Compound	Space group	Method	Remark	ΔH_mix relative to SrGa₂S₂Se₂ (Cccm) and SrAl₂S₂Se₂ (Cccm) [meV per atom]
Sr2AlGa3S4Se4	Pm	rev-vdW-DF2	doubtful: it includes the strain energy of another functional's geometry	0.712